Calculated properties

* Ir_Cu in a-Cu50Zr50, sample mean, one value per site: RPBE on r²SCAN geometries (remark: not checked against measurements; a learned potential made the glass; sites were chosen for an easy hop of the host's atom) solute–vacancy binding energy for an adjacent Cu vacancy (positive = attraction) 0.15 eV, barrier to jump into a neighbouring Cu vacancy 1.03 eV